First-principles data

1. gas-phase dissociative ionization e⁻ + SnH2(thf) → SnH(thf) + H⁺ + 2 e⁻, thf: tetrahydrofuran: ωB97M-V//ωB97X-D3(BJ) (remark: not checked against measurements) minimum energy thermochemically required for the reaction at 0 K 16.22 eV
2. Ir (Fm-3m), argon replacing iridium at the 60-degree (1/2)⟨110⟩ dislocation, b = 1/2⟨110⟩, ξ ∥ ⟨110⟩, (111) glide plane, defect repeated periodically every 8.1 Å along the line: r²SCAN on PBEsol geometries (remark: this method missed its lab check in other metals) defect–dislocation interaction energy, with attraction counted as positive 2.43 eV
3. bare monoclinic ZrO2(-111), reaction Zr* + CH3OH(g) → Zr(OCH3)* + H* (on O) at a top Zr atom (originally bonded to 6 O), 1.33 nm² cell: RPBE//r²SCAN+rVV10 (remark: not checked against measurements) reaction energy of the ligand's uptake -0.62 eV
4. gas-phase dissociation RhCp(CO)(N2)⁺ → Rh(CO)(N2) + Cp⁺: ωB97M-V//ωB97X-D3(BJ) (remark: not checked against measurements) dissociation energy (T = 0 K) 4.51 eV